Computed values

[r2SCAN meta-GGA] InGaZnO₄ quenched into the amorphous state at 270 K ps⁻¹, Zn atom (neighbours O at 1.85, 1.93, 2.06 and 2.16 Å; nearest metal In at 2.98 Å; 2.73 Å from the defect) at interstitial H (charge +1; as a hydroxyl; nearest metals Zn at 2.6 Å, Zn at 2.6 Å, Zn at 2.7 Å, In at 2.9 Å and Ga at 3.1 Å) (remark: such values missed their lab check; a learned potential made the glass): quadrupole coupling C_Q of ⁶⁷Zn = -33.0 MHz, field-gradient asymmetry η = 0.70
[HSE06 on r2SCAN geometries] amorphous In-Zn-O with In:Zn = 1:5, Zn atom (bonded to 4 O; 3.79 Å from the defect) at an O vacancy (charge +2; the missing O was bonded to 4 Zn; nearest metals Zn at 2.0 Å, Zn at 2.4 Å, Zn at 2.4 Å, Zn at 2.5 Å and Zn at 3.2 Å) (remark: such values missed their lab check; a learned potential made the glass; includes a lasting rearrangement of the glass): quadrupole coupling C_Q of ⁶⁷Zn = 16.9 MHz
[r2SCAN with semicore states] non-crystalline In–Ga–Zn oxide with [In]:[Ga]:[Zn] = 3:1:2, Zn atom (bonded to 4 O at 1.86 to 2.05 Å), non-defective cell, melt-quench realization 5 (remark: such values missed their lab check; a learned potential made the glass): quadrupole coupling C_Q of ⁶⁷Zn = -26.4 MHz
[LAK on r2SCAN geometries] non-crystalline In–Ga–Zn oxide with [In]:[Ga]:[Zn] = 5:1:3, Zn atom (bonded to 4 O; 3.69 Å from the defect) at an O vacancy holding one H (charge +1; as H on metal; the missing O was bonded to 2 In and 2 Zn; nearest metals Zn at 1.7 Å, In at 2.5 Å, In at 2.7 Å, Zn at 2.8 Å and Ga at 3.1 Å) (remark: such values missed their lab check; a learned potential made the glass; includes a lasting rearrangement of the glass): quadrupole coupling C_Q of ⁶⁷Zn = -26.8 MHz
[r2SCAN meta-GGA] non-crystalline In–Ga–Zn oxide with [In]:[Ga]:[Zn] = 2:1:1, Zn atom (bonded to 4 O at 1.91 to 2.08 Å), non-defective cell, melt-quench realization 1 (remark: such values missed their lab check; a learned potential made the glass; the sign means little, as η is near 1): quadrupole coupling C_Q of ⁶⁷Zn = -21.6 MHz, field-gradient asymmetry η = 0.93
[HSE06 on r2SCAN geometries] non-crystalline In–Ga–Zn oxide with [In]:[Ga]:[Zn] = 5:1:6, Zn atom (bonded to 4 O; 2.38 Å from the defect) at interstitial H (charge +1; as a hydroxyl; nearest metals Zn at 2.4 Å, Zn at 2.4 Å, In at 2.5 Å, Zn at 2.8 Å and In at 2.9 Å) (remark: such values missed their lab check; a learned potential made the glass): quadrupole coupling C_Q of ⁶⁷Zn = -15.9 MHz
[LAK on r2SCAN geometries] amorphous In-Zn-O with In:Zn = 1:3, Zn atom (bonded to 5 O; to 4 O without the defect; 2.43 Å from the defect) at interstitial H (charge -1; as a hydroxyl; nearest metals Zn at 2.2 Å, Zn at 2.3 Å, Zn at 2.4 Å, Zn at 2.6 Å and In at 2.8 Å) (remark: such values missed their lab check; a learned potential made the glass; it may ionize in a larger cell; metals trap two of the electrons, and in HSE06 such forms are almost never as stable as charge +1): quadrupole coupling C_Q of ⁶⁷Zn = 15.0 MHz
[LAK on r2SCAN geometries] non-crystalline In–Ga–Zn oxide with [In]:[Ga]:[Zn] = 1:1:2, Zn atom (bonded to 4 O; 3.40 Å from the defect) at an O vacancy (charge +2; the missing O was bonded to 2 In and 1 Ga; nearest metals In at 2.2 Å, Ga at 2.5 Å, In at 2.5 Å, Zn at 3.4 Å and In at 3.9 Å) (remark: such values missed their lab check; a learned potential made the glass; includes a lasting rearrangement of the glass): quadrupole coupling C_Q of ⁶⁷Zn = 19.9 MHz